Simulation summary

Within MS-B86bl, a substitutional nitrogen impurity at the sulfur site in a sheet of TaS2 (x_N = 12.5%) is found to have a density of states within about 0.4 eV of the Fermi energy of 0.380 states/eV per atom.
Within DFT-r2SCAN, the neutral carbon vacancy (site 2 of 6) in trigonal GeSi3C3Sn (P3m1) (periodic cell with 48 atoms) is found to have a density of states within about 0.4 eV of the Fermi energy of 0.117 states/eV per atom.
Within SOGGA, a neutral magnesium antisite on the zinc site in tetragonal ordered Mg0.8Zn0.2Cu (P4/mmm) (periodic cell with 40 atoms) is found to have a density of states within about 0.4 eV of the Fermi energy of 0.288 states/eV per atom.
The neutral tin vacancy (next to 6 As) in trigonal Sn2AsTe (P-3m1) (periodic cell with 36 atoms) was studied in optB88-vdW, where its density of states within about 0.4 eV of the Fermi energy equals 0.459 states/eV per atom.
Rh3Al (I4/mmm) was studied in DFT-PBEsol, where its density of states within about 0.4 eV of the Fermi energy equals 0.865 states/eV per atom.
tetragonal NbRuCoAl (P4mm) was studied in DFT-r2SCAN (remark: not the ground state), where its density of states within about 0.4 eV of the Fermi energy equals 0.457 states/eV per atom, its spin polarization near the Fermi level equals 37.14 % and its maximum local spin moment equals 1.709 Bohr magnetons.
The neutral palladium vacancy in tetragonal Pd4Ag3Te (I4/mmm) (periodic cell with 32 atoms) was studied in HSE12, where its density of states within about 0.4 eV of the Fermi energy equals 0.306 states/eV per atom.
tetragonal NbVAl6 (P4/mmm) was studied in SCAN+rVV10, where its density of states within about 0.4 eV of the Fermi energy equals 0.199 states/eV per atom.
Within r2SCAN-L, hexagonal TaNiGe (P-62m) is found to have a density of states within about 0.4 eV of the Fermi energy of 0.676 states/eV per atom.
Within HISS, tetragonal FeAlGe (P4_2/mmc) is found to have a density of states within about 0.4 eV of the Fermi energy of 0.352 states/eV per atom.
As substituting for Al in purple plague (AuAl2) (Fm-3m) (1 in 16) was studied in DFT-HSE06, where its density of states within about 0.4 eV of the Fermi energy equals 0.243 states/eV per atom.
A substitutional yttrium impurity at the tin site in hexagonal Ti2Sn (P6_3/mmc) (sublattice concentration 1/12) was studied in DFT-PBEsol (remark: doubtful: the average over energy may be far from the value at the Fermi level itself, and can even change the other way), where its density of states within about 0.4 eV of the Fermi energy equals 0.998 states/eV per atom.
hexagonal CaVB4 (P6/mmm) was studied in DFT (LDA), where its density of states within about 0.4 eV of the Fermi energy equals 0.339 states/eV per atom.
monoclinic ScFe6Ga6 (C2/m) was studied in DFT-r2SCAN, where its density of states within about 0.4 eV of the Fermi energy equals 0.466 states/eV per atom, its spin polarization near the Fermi level equals 1.43 % and its maximum local spin moment equals 2.439 Bohr magnetons.
Within DFT-HSE06, a substitutional titanium impurity at the molybdenum site in A15 Mo3Pt (sublattice concentration 1/24) is found to have a density of states within about 0.4 eV of the Fermi energy of 0.725 states/eV per atom.
Within MS2, the neutral hafnium vacancy in tetragonal Y2HfRh2 (P4/mbm) (periodic cell with 30 atoms) is found to have a density of states within about 0.4 eV of the Fermi energy of 0.724 states/eV per atom.
Within DFT-r2SCAN, a neutral iron antisite on the gallium site (next to 4 Fe, 9 Ga and 1 Sc) in orthorhombic ScFe5Ga7 (Imm2) (periodic cell with 26 atoms) is found to have a density of states within about 0.4 eV of the Fermi energy of 0.467 states/eV per atom, a spin polarization near the Fermi level of -17.28 %, a net spin magnetization integrated over the cell of 25.53 Bohr magnetons and a maximum local spin moment of 2.956 Bohr magnetons.
Within rVV10, a neutral V vacancy in Hf2VS4Se2 (P-3m1) (36-atom cell) is found to have a density of states within about 0.4 eV of the Fermi energy of 0.324 states/eV per atom, a spin polarization near the Fermi level of 17.80 %, a net spin magnetization integrated over the cell of 1.109 Bohr magnetons and a maximum local spin moment of 0.463 Bohr magnetons.
A substitutional phosphorus impurity at the germanium site (site 5 of 6) in monoclinic Ge6C (C2/m) (sublattice concentration 1/24) was studied in optB88-vdW, where its density of states within about 0.4 eV of the Fermi energy equals 0.109 states/eV per atom.
A substitutional arsenic impurity at the silicon site (site 1 of 3) in orthorhombic Sr4GaSi3 (Pmm2) (sublattice concentration 1/12) was studied in AM05, where its density of states within about 0.4 eV of the Fermi energy equals 0.446 states/eV per atom.
tetragonal Ag7Al (P4/mmm) was studied in DFT-r2SCAN (remark: doubtful), where its density of states within about 0.4 eV of the Fermi energy equals 0.287 states/eV per atom.
A substitutional zinc impurity at the silver site (8-fold site) in tetragonal La4Ag3Cu (P4/mmm) (sublattice concentration 1/12) was studied in DFT-r2SCAN, where its density of states within about 0.4 eV of the Fermi energy equals 0.960 states/eV per atom.
tetragonal Nb2Pt9Au (P4/mmm) was studied in DFT-r2SCAN, where its density of states within about 0.4 eV of the Fermi energy equals 0.454 states/eV per atom.
A substitutional sulfur impurity at the antimony site in monoclinic In7As5Sb2 (C2/m) (sublattice concentration 1/4) was studied in rev-vdW-DF2, where its density of states within about 0.4 eV of the Fermi energy equals 0.457 states/eV per atom.